hexagonal perovskite Nb4Ba5O15 by r2SCAN+rVV10 => density 6.31 g/cm³, energy above competing phases -58 meV/atom, cohesive energy 6.65 eV/atom
cubic Pd2LiSb in #225 by r2SCAN+rVV10 => density 9.09 g/cm³, energy above competing phases -26 meV/atom, cohesive energy 3.94 eV/atom, states at Fermi level 0.38 per eV per atom
Mg4Te3S in P-4m2 by r2SCAN+rVV10 => density 3.51 g/cm³, energy above competing phases 46 meV/atom, cohesive energy 3.38 eV/atom
monoclinic Zr4HfO in #9 by r2SCAN => density 7.85 g/cm³, cohesive energy 6.31 eV/atom, states at Fermi level 0.504 per eV per atom
Cu2CoSiO5 in P21 by r2SCAN+U => density 4.92 g/cm³, energy above competing phases 167 meV/atom
monoclinic Cu2PbO2 in #15 by r2SCAN+U => density 8.06 g/cm³, energy above competing phases 1 meV/atom
monoclinic PrSr2SbO6 in #14 by r2SCAN => density 5.93 g/cm³, energy above competing phases -19 meV/atom; vs expt.: PrSr2SbO6 (tetragonal): density = 6.02 g/cm³
cubic CdMg3S4 in #215 by r2SCAN+rVV10 => density 2.82 g/cm³, energy above competing phases 44 meV/atom, cohesive energy 3.81 eV/atom